Simulation summary

Calculations on Ni<sub>3</sub>Se<sub>4</sub>O<sub>10</sub>Cl<sub>2</sub> (#12) with r²SCAN+U yield a largest atomic moment of 1.70 μB, a magnetisation of 0.08 T and a lead of parallel spins over the best other order of -2 meV per magnetic atom.
With r²SCAN+rVV10, we obtain for CsInI2 (Pmma) a density of 4.94 g/cm³ and a cohesive energy of 2.70 eV/atom.
Calculations on B<sub>3</sub>AsO<sub>6</sub> (#5) with PBE yield a volume of 36.9 Å³ per atom.
Calculations on Ca<sub>3</sub>As<sub>2</sub> (#115) with r²SCAN+rVV10 yield a magnetic moment of 0.00 μB per atom.